Computed values

1. α-quartz SiO2 in P3221, P on Si's site next to interstitial H, net spin 1 μB at charge -1 and 0 μB at charge -2, in a metastable form at charge -2: DFT-r2SCAN (remark: one charge is never the lowest (negative U); the pair isn't bound at some charges; one vibration describes it poorly; such barriers missed their lab check, and real ones can be far lower) classical e⁻ capture barrier (CCD curve crossing, q_initial = -1) 0.64 eV
2. Ge(111) with a monolayer of H (one on each outermost Ge atom), etch step (*Ge)SiHF2 + HF(g) + H2O(g) → *GeH + H2O(g) + SiHF3(g) (HF breaking the last Si-Ge back bond, with H2O as the proton's relay), 1.25 nm² cell: transition-state theory on rev-vdW-DF2//r²SCAN+rVV10 (remark: r2SCAN+rVV10 missed its lab check on barriers; a lower path may exist; other bonds change too) base-10 logarithm of the first-order rate constant in s⁻¹ for reaction of the adsorbed reactant at 25 °C -2.3, base-10 logarithm of the first-order rate constant in s⁻¹ for reaction of the adsorbed reactant at 250 °C 3.4, base-10 logarithm of the first-order rate constant in s⁻¹ for reaction of the adsorbed reactant at 600 °C 6.4
3. HCOOH(a) → HCO(a) + OH(a) on iodine-precovered molybdenum (110) at 5.3 I nm⁻², 1.12 nm² cell: RPBE//rev-vdW-DF2 (remark: the layer rearranges into a higher form than its reference, and a lower one may exist) reverse barrier referenced to the products adsorbed separately 1.39 eV, difference in gas-referenced transition-state energy between the covered and clean surfaces (covered − clean) 1.22 eV
4. a shorted capacitor of polar (Pca21) ZrO2 (001) on Ti-ended TiN(111) and under Mo(110), 8 cation planes thick, rock-salt TiN and bcc Mo strained to fit the film, abrupt single-domain model, polarization counted from cubic fluorite: PBEsol on r²SCAN+rVV10 geometries (remark: not checked against measurements; a band edge is near the Fermi level in r2SCAN+rVV10, so carriers may spill into the film; electrons in the film probably pin an interface's barrier; such voltages were far off in lab checks, mostly with the wrong sign) built-in voltage (ΦBn,top − ΦBn,bottom)/q at D = 0 0.78 V